DFT results

At the r2SCAN+rVV10 level, HSO3F [P212121] shows a bulk modulus of 14 GPa.
According to r2SCAN meta-GGA, WTi [P21/m] has an interband ε2 (3 eV) of 18 and an interband ε2 (5 eV) of 17.
At the r2SCAN+rVV10 level, AgLaSrSe2S [Cmcm] shows a hole mass (along a) of 0.92 m_e, a hole mass (along b) of 1.3 m_e and a hole mass (along c) of 1.6 m_e.
At the r2SCAN meta-GGA level, Zn2IrTi [P21/m] shows a resistivity times mean free path along worst axis of 29.1 ×10⁻¹⁶ Ω m².
At the HSE06 hybrid DFT level, GeSi2Se6 [C2/c] shows a calculated least direct gap of 2.08 eV and a calculated band gap with spin-orbit coupling of 2.09 eV.
According to r2SCAN meta-GGA, Sr2Rh [Fm-3m] has a reflectance (450 nm) of 48 %, a reflectance (550 nm) of 51 %, a reflectance (633 nm) of 56 % and a reflectance (650 nm) of 56 %.
According to r2SCAN+rVV10, C14H9CuNO5 [P21] has an other spins edge below the valence band top of 0.33 eV and an other spins edge above the conduction band bottom of 0.46 eV.
At the r2SCAN meta-GGA level, RuB [I41md] shows an interband ε2 (3 eV) of 17 and an interband ε2 (5 eV) of 11.
At the r2SCAN meta-GGA level, half-Heusler CuMgSb [F-43m] shows a unscreened plasma energy of free electrons of 2.20 eV, a lowest plasmon of 14.98 eV, a sunlight absorbed by an opaque piece of 57 %, a daylight through a 10 nm film of 24 % and a mean interband ε2 from 800 to 2500 nm of 1.5.
According to r2SCAN+rVV10, FrRbSe2 [P-62m] has an energy above hull of 26 meV/atom, a density of 4.55 g/cm³ and a formation energy with spin-orbit coupling of -1.084 eV/atom.
At the r2SCAN+U level, MoCa2F8 [C2/m] shows a mean spins with what they induce (Mo) of 2 μB.
At the r2SCAN+rVV10 level, AgRbCsSb [Ama2] shows a volume of 39 Å³ per atom.
At the r2SCAN meta-GGA level, AuNiLa2C [P4/mmm] shows a mean Bader basin volume (La) of 21.9 Å³, a mean Bader basin volume (Ni) of 17.2 Å³, a mean Bader basin volume (Au) of 31.0 Å³ and a mean Bader basin volume (C) of 13.7 Å³.
At the r2SCAN meta-GGA level, Ca3MgRh8 [R3m] shows a states at the Fermi level per eV per atom of its element (Ca 3d) of 0.12 and a states at the Fermi level per eV per atom of its element (Rh 4d) of 1.45.
According to r2SCAN meta-GGA, GaNi2Sc4Ge4 [C2/m] has a permittivity at 633 nm (ε1) of 4.2 and a permittivity at 633 nm (ε2) of 22.
At the HSE06 hybrid DFT level, C8H10Br2Cl4N6O2Pd [P-1] shows a calculated least direct gap of 3.41 eV and a calculated band gap with spin-orbit coupling of 3.31 eV.